DFT results

According to r2SCAN with semicore states, an In atom (bonded to 6 O at 2.17 to 2.33 Å) in a-In-Zn-O (cation ratio In:Zn = 5:1) (non-defective cell, melt-quench realization 6) (remark: such values missed their lab check, which had only other elements; a learned potential made the glass) has a quadrupole coupling C_Q of ¹¹⁵In of 206 MHz.
At the DFT-r2SCAN level, an In atom (neighbours O at 2.08, 2.10, 2.11, 2.14 and 2.63 Å; H at 1.98 Å; nearest metal In at 3.31 Å; 1.98 Å from the defect) at an O vacancy holding two H (charge +2; as one H on metal and a hydroxyl; the missing O was bonded to 3 In and 1 Zn; nearest metals In at 2.1 Å, In at 2.1 Å, In at 2.6 Å, Zn at 2.9 Å and In at 3.2 Å) in a-In-Zn-O (cation ratio In:Zn = 2:1) (remark: such values missed their lab check, which had only other elements; a learned potential made the glass) shows a quadrupole coupling C_Q of ¹¹⁵In of 198 MHz and a field-gradient asymmetry η of 0.79.